Q: What does r2SCAN+rVV10 give for ScAlN2 (space group R-3m)?
A: The calculated Eg^dir is 3.056 eV.

Q: What does DFT (PBE) give for N₈PbSi₅ (space group R-3m)?
A: The calculated Eg^dir is 1.172 eV.

Q: What does HSE06 hybrid DFT give for Br₄PbSr (space group P4/nmm) (8 GPa)?
A: The calculated Eg^dir is 3.190 eV.

Q: What does PBE0 give for Cl₆K₅Rb (space group C2/m) (+2.25% (100) biaxial strain)?
A: The calculated Eg^dir is 7.088 eV.